Simulation summary

crystal  system  functional  remark  (+1/0) charge transition level above the a-HfO2 VBM [eV]
interstitial H near the interface of amorphous HfO2 on amorphous SiO2  5.5 Å into the amorphous HfO2 from interface 2, bonded to 1 O at charge +2, bonded to 3 Hf at charge -1  HISS  one site in one model; a metastable level in HSE06; the glass itself may hold the carrier; the H stays a proton, with its electrons on the stack's own atoms; the same calculation in HSE06 missed its lab check  5.94
hydrogen interstitial near the heterointerface of an amorphous HfO2 film on amorphous Al2O3  0.8 Å from interface 2 in a-Al2O3, bonded to 1 O for q = +1 and to 2 Hf for q = -1  TASK  one site in one model; a metastable level in HSE06; the H stays a proton, with its electrons on the stack's own atoms; a charge may be bound only by the small cell; its depth differs with its charge; the same calculation in HSE06 missed its lab check  4.69